Computed values

At the transition-state theory on PBEsol with r2SCAN+rVV10's prefactor level, a single hafnium adatom at an A-type step, with its square microfacet, on Re(0001) (remark: the same calculation in r2SCAN+rVV10 missed its lab check on barriers; only a scale, as the barrier is under 3 kT) shows a k_terrace per path for hopping (T = 250 °C) of 7.6e+10 s⁻¹ and a k_terrace per path for hopping (T = 400 °C) of 1.5e+11 s⁻¹.
At the LAK on r2SCAN geometries level, a Ga atom (bonded to 4 O at 1.82 to 1.89 Å) in a-InGaZnO (In:Ga:Zn = 1:4:1) (undefected host, quenched structure no. 5) (remark: such values missed their lab check; a learned potential made the glass) shows a ⁷¹Ga quadrupolar coupling constant C_Q of -15.0 MHz.
According to PBEsol, an isolated tungsten adatom on the (111) surface of platinum subjected to 3% tensile biaxial strain (remark: the same calculation in r2SCAN+rVV10 missed its lab check on metal adatoms; the adatom is metastable, as it's lower once it enters or rearranges the surface) has an adsorption energy relative to the free atom (negative = bound) of -7.793 eV.
At the r2SCAN+rVV10 level, a shorted capacitor of wurtzite Al0.67Sc0.33N (0001) on Pt(111) and under Pd(111) (8 cation planes thick, ordered alloy with zigzag chains of the rarer cation, fcc Pt and fcc Pd strained to fit the film, abrupt single-domain model, polarized away from the top interface) (remark: not checked against measurements) shows a normal component of the electric field within the film (negative if directed against the polarisation) of 0.6 MV/cm.
At the ωB97M-V/SMD//B3LYP-D4 level, the first transition state in the aqueous cleavage of the Si-C bond of Si(OH)2F-CH3 (a cluster model of a low-k organosilicate) by F⁻ with NH4⁺ (3 further explicit waters, etchant at 1 mol/L, its parts already together, associative path; at this point: Si-F forms) shows a Wiberg index of the scissile Si–C bond to the leaving group of 0.78, an IAO atomic charge at the Si centre of 1.87 e, a q_IAO(leaving C) of -0.94 e and a Wiberg index for the partially formed Si-F bond of 0.18.
At the HISS + one-dimensional multiphonon theory with HSE06 coupling level, the Si vacancy (V_{Si}) in alpha-quartz silicon dioxide (space group P3₂21) (spin-polarized, total moment 0 μB at charge state 0 and 1 μB at charge state -1, not the lowest-energy structure but a metastable one at charge state 0) (remark: may be a broken-symmetry spin state; one charge is never the lowest (negative U); the carrier's state changes on the way, so the curve is extrapolated; the carrier changes its orbital on the way; one vibration describes it poorly; from an extrapolated curve; other routes probably dominate; such values missed their lab check badly, and real capture can be far faster) shows an electron capture cross-section σ_n at 300 K via direct multiphonon emission, defect charge q = 0 before capture of 3.8e-20 cm².
According to r2SCAN+rVV10, Sb_5 on clean ZrN(100) (lowest-energy structure found, unreacted with the surface) (remark: this method missed its lab check; the flat form isn't level) has an E_b/n relative to isolated adatoms (positive = attractive) of -0.12 eV, an energy released per atom on forming the adsorbed cluster from free gas-phase atoms (positive if exothermic) of 3.37 eV and a ΔE of fission into supported clusters of size 3 and 2 of 0.51 eV.
According to PBEsol, the band of the bend of GeH bonded to three Ge (2 modes per cell) at the reacting site after the step Ge-H* + HfCl4 → Ge-HfCl3* + HCl on H-saturated Ge(100)-2×1 (two H per dimer, one on each Ge) (1.3 nm² surface cell) (remark: not checked against measurements; the product may have lower forms) has an out-of-plane IR intensity per cell of 0.7 km/mol.
At the RPBE//r2SCAN+rVV10 level, the reaction Si-H* + SiCl4 → Si-SiCl3* + HCl (ligand exchange on a hydrogen-ended surface) on Si0.5Ge0.5(100)-(2×1), with one H on each dimer atom (1.22 nm² cell) (remark: not checked against measurements; one random arrangement of the alloy) shows a forward reaction barrier from the adsorbed state of 2.42 eV, an E_TS − E(separated reactants) of 2.68 eV, a reverse activation barrier measured from the adsorbed final state of 1.83 eV and an overall energy barrier including desorption (largest rise from any state to a later one) of 2.68 eV.
At the harmonic transition-state theory on rev-vdW-DF2 level, the reaction N2O* → NO* + N* on Ir(111) precovered with 7.8 Cl per nm² (1.03 nm² cell) (remark: this method missed its lab check on clean surfaces' barriers; the search may have missed a lower arrangement of the layer; an earlier saddle may be higher) shows a decadic logarithm of the forward rate coefficient in s⁻¹ at 200 °C of 0.4, a decadic logarithm of the forward rate coefficient in s⁻¹ at 300 °C of 2.1, a decadic logarithm of the forward rate coefficient in s⁻¹ at 400 °C of 3.3 and a log10(s_r) at 300 °C, with s_r the reactive sticking coefficient without blocking by the layer of -10.8.
At the HSE06 on r2SCAN geometries level, beta-Ga₂O₃ (C2/m) containing 1.6×10²¹ selenium atoms per cubic centimeter in place of 4.17% of its gallium atoms (dopants: neutral and periodic, site neighbors: 4 O, lattice: undoped r2SCAN, site symmetry: m, SOC: off) (remark: not checked against measurements; another form is close in energy, and other methods may prefer it) shows a doping-induced shift ΔE of the lowest sublevel of the split CB edge for minority-spin electrons of -3.221 eV, a spectral wt. (lowest CB-edge sublevel, minority spin) of 12 %, a doping-induced energy shift of the second-lowest CBM sublevel, minority spin of 0.275 eV and a minority-spin spectral weight of the second-lowest CBM sublevel of 85 %.
According to HSE06 ΔSCF on r2SCAN geometries, an O atom (of a hydroxyl; neighbours In at 2.12 Å (which has 6 O), In at 2.17 Å (5 O); H at 0.970 Å; 0.97 Å from the defect) at interstitial H (charge -1; as a hydroxyl; nearest metals In at 2.6 Å, In at 2.6 Å, Zn at 2.8 Å, In at 2.9 Å and Zn at 3.1 Å) in a-InGaZnO (In:Ga:Zn = 2:1:2) (remark: a learned potential made the glass; it may ionize in a larger cell; metals trap two of the electrons, and in HSE06 such forms are almost never as stable as charge +1; without the cell's charged background, about 0.2 eV higher per unit of positive charge) has an O 1s core-level binding energy shift relative to the O average in the defect-free film of 1.38 eV.
At the HSE06 (relaxed in HSE06) level, interstitial Cl in non-crystalline In-Ga oxide of metal ratio In:Ga = 2:1 (average over sites, Fermi energy at the conduction band bottom, with respect to ½Cl₂) (remark: a learned potential made the glass; not checked against measurements) shows an E_form, charge state -1 of -0.29 eV.
According to DD-PBE0 on r2SCAN geometries, an extra Ir atom in organosilicate glass (SiCOH) with one methyl group to three Si (charge -1, Fermi level at mid-gap, mean over cells' lowest sites) (remark: not checked against measurements; the glass is a bond-switching model) has an E_sol vs. isolated Ir atom of -0.53 eV.
At the harmonic transition-state theory on r2SCAN+rVV10//rev-vdW-DF2 level, the elementary step O₃* → O₂* + O* on PF₃-covered Ru(0001) with 2.9 preadsorbed PF₃ per nm² (supercell area of 1.02 nm²) (remark: the same calculation in rev-vdW-DF2 missed its lab check on clean surfaces' barriers; no saddle was found on the path) shows a log10(s_r) at 300 °C, with s_r the reactive sticking coefficient without blocking by the layer of -0.5.
According to r2SCAN, interstitial O in amorphous In2O3 (at a site where it rests at charge 0 as a peroxide ion, with O bonded to In at 2.12 Å, In at 2.20 Å, and O bonded to In at 2.17 Å, In at 2.21 Å) (remark: a learned potential made the glass; not checked against measurements, and a related check on crystals missed; a single hole may be bound too weakly; one site in one model; includes a lasting rearrangement of the glass) has an effective electron–electron correlation energy U of -0.01 eV.
According to r2SCAN+rVV10, the tetragonal (P42/nmc) phase of Hf₀.₇₅Zr₀.₂₅O₂ doped with Gd on 12.5% of cation sites, with 3.12% of the O sites vacant for charge compensation (zero pressure, one Hf₂₁Zr₇Gd₄O₆₂ SQS) (remark: nearer to cubic than to tetragonal) has an effective number of nearest neighbors of O of 3.5 and a mean bond length at O sites of 2.166 angstrom.
At the r2SCAN with semicore states level, an O atom (bonded to 2 Ga and 1 Zn at 1.81 to 2.02 Å) in a-InGaZnO (In:Ga:Zn = 3:2:1) (undefected host, quenched structure no. 4) (remark: such values missed their lab check; a learned potential made the glass) shows a nuclear quadrupole coupling constant C_Q of ¹⁷O of 5.42 MHz.
At the HSE06 level, C on O's site next to Ge on Al's site in alpha-Al2O3 (space group R-3c) (charge +1, spin 1, about C1 symmetry, nucleus: Al with 5 O at 1.84 to 1.97 Å and 1 C at 1.98 Å, 1.98 Å from the atom with the most spin) (remark: the isotropic part lacks core polarization) shows an aluminum-27 A-tensor principal value closest to zero of 12.2 MHz, a principal ²⁷Al hyperfine coupling of second-largest magnitude of 12.5 MHz and a largest-magnitude principal component of A(²⁷Al) of 27.9 MHz.
At the r2SCAN with semicore states level, an In atom (bonded to 5 O at 2.06 to 2.20 Å) in a-InGaZnO (In:Ga:Zn = 5:1:3) (undefected host, quenched structure no. 5) (remark: such values missed their lab check, which had only other elements; a learned potential made the glass) shows a C_Q(¹¹⁵In) of 334 MHz.
At the ωB97M-V/SMD//B3LYP-D4 level, HBr-induced splitting of Cd(OH)(H₂O)₂-TeH (CdTe model cluster) at its Cd–Te bond under aqueous conditions (3 additional explicit water molecules, 1 M preassociated etchant, incoming ligand binds to the metal first) (remark: this method missed its lab check; the metal has fewer neighbors than in many solids, so may react far more easily than its film; the metal may hold too few waters; ωB97M-V's barriers on metals are below measured ones) shows a gas-phase electronic term ΔE‡_gas of the Gibbs energy of activation at 25 °C of 103.8 kJ mol⁻¹, a continuum solvation term of the activation Gibbs energy ΔG‡ at 25 °C of -46.6 kJ mol⁻¹, a zero-point component ΔE_ZPE of the Gibbs activation energy at 25 °C of -5.8 kJ mol⁻¹, a thermal enthalpy component of the free energy barrier at 25 °C of 1.2 kJ mol⁻¹ and a −TΔS contribution to ΔG‡ at 25 °C of -3.8 kJ mol⁻¹.
According to HSE06, substitutional P on the Si site (P_{Si}) in tetragonal zirconium orthosilicate (space group I4₁/amd) (charge -2, spin 1/2, about C1 symmetry, nucleus: O with 1 P at 1.66 Å and 2 Zr at 2.10 to 2.22 Å, 1.66 Å from the atom with the most spin) (remark: this charge is never the stable one) has a N_p↑ − N_p↓ in the atom's PAW sphere of 0.063 electrons.
At the DLPNO-CCSD(T)/CBS//B3LYP-D4 plus ωB97M-V/SMD solvation with no outer waters level, the aqueous equilibrium [Cd(C2H8N2)(H2O)4]²⁺ + C2H8N2 ⇌ [Cd(C2H8N2)2(H2O)2]²⁺ + 2 H2O (ligand, in any protonation state: ethylenediamine) (remark: the same calculation in ωB97M-V/SMD missed its lab check; the method's mean absolute error on like measurements is 9.5 log units) shows a log10 of the association constant at 25 °C of 10.3.
According to DD-RSH-CAM, substitutional Cr on the Ga site (Cr_{Ga}) in tetragonal AlGaSb₂ (space group P4̄m2) (ordered phase of the alloy) has a minimum Cr–Sb interatomic distance in charge state 0 of 2.69 angstrom, a Cr dopant offset from the lattice site at q = 0 of 0.09 angstrom, a minimum Cr–Sb interatomic distance in charge state -1 of 2.70 angstrom and a Cr dopant offset from the lattice site at q = -1 of 0.03 angstrom.
According to r2SCAN, cubic silicon carbide (space group F4̄3m) (held under 2 GPa of isotropic tension) has a unit-cell parameter a of 4.368 angstrom. Experimentally, SiC (β (3C), F-43m) at ambient pressure has a = 3.073, c = 7.57 Å (hexagonal setting of cubic cell).
According to PBEsol ΔSCF on r2SCAN+rVV10 geometries, a Cl atom (bonded to Si) of intact adsorbed SiH2Cl2 on clean W(110) (0.88 nm⁻² coverage) (remark: not checked against measurements; at best metastable, as a reacted form is lower) has a Cl 2p3/2 BE shift (after adding the work function of the surface without adsorbates, reference: Cl attached to Si in SiH₂Cl₂ vapor) of -2.44 eV.
According to HSE06 on r2SCAN geometries, a Zn atom (bonded to 4 O; 3.64 Å from the defect) (the higher in coupling of 2 such) at interstitial H (charge -1; as a hydroxyl; nearest metals Ga at 2.4 Å, Ga at 2.6 Å, Ga at 2.6 Å, Zn at 2.7 Å and Zn at 2.8 Å) in a-InGaZnO (In:Ga:Zn = 1:1:4) (remark: such values missed their lab check; a learned potential made the glass; it may ionize in a larger cell; metals trap two of the electrons, and in HSE06 such forms are almost never as stable as charge +1; includes a lasting rearrangement of the glass; the sign means little, as η is near 1) has a ⁶⁷Zn C_Q of 27.2 MHz.
At the HSE06 level, P on Se's site next to Re on W's site in 2H-WSe2 (space group P63/mmc) (2H polytype, at the measured lattice, charge 0, Cs symmetry, local vibrational mode: the 3rd highest of 3) shows a harmonic wavenumber of 339 cm^-1.
At the r2SCAN+rVV10 level, the etch step (*N)SiF3 + H2S(g) → *NH + SiF3(SH)(g) (H2S breaking the last Si-N back bond; once the site has reacted with 2 HF; the site also has a dative bond) on β-phase Si₃N₄ (0001) surface functionalized with NH₂ at 6.0 groups/nm² and NH at 6.0 groups/nm² (cell area 1.50 nm²) (remark: other bonds change too; the reference surface relaxed to a lower form) shows a computed E_g of the thin slab at the TS, surface states included of 4.26 eV and a computed post-step slab gap (thin slab, incl. surface states, free of gaseous products) of 3.75 eV.
According to PBEsol, non-polar orthorhombic (Pbcn) HfO2 with S on 1.56% of the anion sites (fully relaxed Hf₃₂O₆₃S supercell) (remark: not checked against measurements) has a shortest axis of the pseudocubic unit cell of 4.925 angstrom, an intermediate-length cell edge in the pseudocubic setting of 5.210 angstrom and a length of the longest pseudocubic cell edge of 5.722 angstrom.
At the rev-vdW-DF2 level, the band of the antisymmetric C-H stretch of CH3 bonded to C (2 modes per cell) at the reacting site after the step O-H* + Ru(EtCp)(dmpd) → O-Ru(EtCp)* + Hdmpd (dmpd = 2,4-dimethylpentadienyl) on hydroxyl-terminated monoclinic HfO₂(1̄11) with 2.3 terminal and 2.3 bridged OH per nm² (1.3 nm² surface cell) (remark: not checked against measurements; the product may have lower forms) shows an out-of-plane IR intensity per cell of 1.7 km/mol.
According to DD-r2SCAN, interstitial N paired with substitutional S on the N site (Nᵢ–S_{N}) in aluminum nitride (global-minimum configuration found for each charge state) (remark: not checked against measurements) has a lowest principal elastic dipole moment at charge 0 (positive sign: defect expands the lattice) of 21.9 eV, a median of the three elastic dipole tensor eigenvalues for the defect with charge 0 (positive when the crystal tends to expand) of 22.6 eV and a highest principal component of the elastic dipole tensor, P_max (charge state 0, positive for expansion of the host) of 33.1 eV.